Computed values

bare (110) face of tungsten, reaction Ta(NMe2)5 → Ta(NMe2)4* + NMe2* (Ta(NMe2)5 = pentakis(dimethylamido)tantalum) at a full inhibitor layer of (dimethylamino)trimethylsilane (bound by SiMe3(NMe2) → SiC5H14N* + ½ H2; 2.0 per nm²), in-plane cell area 1.48 nm² by rev-vdW-DF2//r²SCAN+rVV10 (remark: not checked against measurements; the inhibitors move aside, over an unknown barrier) -> transition-state energy referenced to the reactants at infinite separation 2.40 eV, energy barrier with respect to the adsorbed state 2.94 eV, increase in TS energy caused by the inhibitor, relative to the uninhibited surface, each at its best site 4.44 eV
bare (110) face of molybdenum, reaction MoO2Cl2 → MoOCl2* + O* at a full inhibitor layer of ethanol (bound by EtOH → C2H5O* + ½ H2; 5.9 per nm²), in-plane cell area 1.54 nm² by r²SCAN+rVV10 (remark: not checked against measurements; from a constrained structure, not a true saddle; the inhibitors move aside, over an unknown barrier; the top may be a constrained point on the way into the layer) -> transition-state energy referenced to the reactants at infinite separation -0.94 eV, increase in TS energy caused by the inhibitor, relative to the uninhibited surface, each at its best site 4.22 eV
amorphous Al2SiO5, reaction Al-O + HF → Al-F + H-O of one molecule with one Al-O bond, mean over 2 typical bonds by rev-vdW-DF2 on r²SCAN+rVV10 geometries (remark: barely checked against measurements; a learned potential made the glass; probably about 0.2 eV too low, to judge by coupled cluster on molecules; the search is unsure in glasses with a metal; many such bonds gave no path; the molecule may have easier ways to react; a higher saddle may lie on the way; at some sites a higher saddle may lie on the way) -> energy of the activated complex relative to the free gas and the bare glass 1.06 eV
amorphous SiCN:H with a hydrogen content of 39 at.% (simulation cell Si36N22C28H54), reaction Si-N + HBr → Si-Br + H-N of one molecule with one Si-N bond, at a representative 1.76 Å Si–N bond, attacked Si coordinated by 1 H, 1 N and 2 C, leaving N by 3 Si at 106° and 117° to the bond by r²SCAN on r²SCAN+rVV10 geometries (remark: barely checked against measurements; the glass is a bond-switching model; probably about 0.2 eV too low, to judge by coupled cluster on molecules; the highest of 2 saddles) -> energy of the activated complex relative to the free gas and the bare glass 0.68 eV
bare (0001) face of ruthenium, reaction Ru(tmm)(CO)3 → Ru(tmm)(CO)2* + CO* (Ru(tmm)(CO)3 = tricarbonyl(trimethylenemethane)ruthenium) at a full inhibitor layer of CF3COOH (bound by CF3COOH → C2O2F3* + ½ H2; 6.3 per nm²), in-plane cell area 1.57 nm² by r²SCAN+rVV10 (remark: not checked against measurements; a structure isn't fully relaxed; a surface atom is drawn up, over an unknown barrier; its electronic state is in doubt; other bonds change too; the inhibitors move aside, over an unknown barrier; the top may be a constrained point on the way into the layer) -> transition-state energy referenced to the reactants at infinite separation 5.71 eV, increase in TS energy caused by the inhibitor, relative to the uninhibited surface, each at its best site 9.64 eV
a-WO3 with 4.1 OH/nm² (W native oxide model), reaction O-H* + Ru(tmm)(CO)3 → O-Ru(CO)3(tmm·H)* (Ru(tmm)(CO)3 = tricarbonyl(trimethylenemethane)ruthenium) at a full inhibitor layer of (dimethylamino)trimethylsilane (bound by SiMe3(NMe2) + H* → SiC3H9* + C2H7N; 2.7 per nm²), in-plane cell area 1.46 nm² by rev-vdW-DF2//r²SCAN+rVV10 (remark: not checked against measurements; a higher saddle may lie on the way; one patch of a glass that a learned potential made) -> transition-state energy referenced to the reactants at infinite separation 2.73 eV, energy barrier with respect to the adsorbed state 3.15 eV, increase in TS energy caused by the inhibitor, relative to the uninhibited surface, each at its best site 2.37 eV
OH-terminated amorphous SiO2 (4.1 OH nm⁻²), reaction O-H* + MoCl5 → O-MoCl4* + HCl at a full inhibitor layer of ethanol (bound by EtOH + OH* → C2H5O* + H2O; 3.4 per nm²), in-plane cell area 1.45 nm² by optB88-vdW//r²SCAN+rVV10 (remark: not checked against measurements; one patch of a glass that a learned potential made; the slab has a lower form) -> transition-state energy referenced to the reactants at infinite separation 1.04 eV, energy barrier with respect to the adsorbed state 1.90 eV, increase in TS energy caused by the inhibitor, relative to the uninhibited surface, each at its best site 1.66 eV
Si(100)-(2×1):H with one H per dimer atom, reaction Si-H* + Hf(MeCp)2Me2 → Si-Hf(MeCp)2Me* + CH4 (Hf(MeCp)2Me2 = dimethylbis(methylcyclopentadienyl)hafnium), in-plane cell area 1.18 nm² by ωB97M-V//r²SCAN+rVV10 (remark: r2SCAN+rVV10 missed its lab check on barriers) -> transition-state energy referenced to the reactants at infinite separation 0.50 eV
amorphous Si3N4 with 4.3 NH2 and 4.3 NH per nm², reaction N-H* + MoCl5 → N-MoCl4* + HCl at a full inhibitor layer of 2,2,6,6-tetramethyl-3,5-heptanedione (enol) (bound by Hthd + NH2* → C11H19O2* + NH3; 1.7 per nm²), 1.16 nm² cell by r²SCAN+rVV10 (remark: not checked against measurements; a higher saddle may lie on the way; from a constrained structure, not a true saddle; its edge-sharing tetrahedra may be unusually reactive; one patch of a glass that a learned potential made; the slab has a lower form) -> transition-state energy referenced to the reactants at infinite separation 0.93 eV, increase in TS energy caused by the inhibitor, relative to the uninhibited surface, each at its best site 1.93 eV
bare Cu(111), reaction [C6H6N]* + Hf(OiPr)4 → OiPr* + [C6H6N]Hf(OiPr)3 (Hf(OiPr)4 = tetraisopropoxohafnium) at a full inhibitor layer of aniline (bound by aniline → C6H6N* + ½ H2; 5.4 per nm²), less one molecule per cell,, 1.48 nm² cell by rev-vdW-DF2//r²SCAN+rVV10 (remark: not checked against measurements; a surface atom is drawn up, over an unknown barrier; an inhibitor lifts off the surface, over an unknown barrier; from a constrained structure, not a true saddle) -> transition-state energy referenced to the reactants at infinite separation 2.06 eV, energy barrier with respect to the adsorbed state 2.85 eV
a-Hf2Si2O5N2, reaction Si-N + H2O → Si-OH + H-N of one molecule with one Si-N bond, one representative 1.7 Å bond, attacked Si coordinated by 2 O and 2 N, leaving N by 3 Si at 122° and 123° to that bond by PBE0-D3(BJ) on r²SCAN+rVV10 geometries (remark: barely checked against measurements; a learned potential made the glass; other bonds change too; probably about 0.2 eV too low, to judge by coupled cluster on molecules; the search is unsure in glasses with a metal; the highest of 2 saddles; the attacked bond doesn't fully break; a higher saddle may lie on the way) -> energy of the activated complex relative to the free gas and the bare glass 1.30 eV
amorphous MoO3 with 4.1 OH per nm² (a model of molybdenum's native oxide), reaction [C6H6N]* + HfCl4 → Cl* + [C6H6N]HfCl3 at a full inhibitor layer of aniline (bound by aniline + OH* → C6H6N* + H2O; 2.7 per nm²), 1.46 nm² cell by rev-vdW-DF2//r²SCAN+rVV10 (remark: not checked against measurements; from a constrained structure, not a true saddle; one patch of a glass that a learned potential made; the products lie above the transition state) -> transition-state energy referenced to the reactants at infinite separation 0.51 eV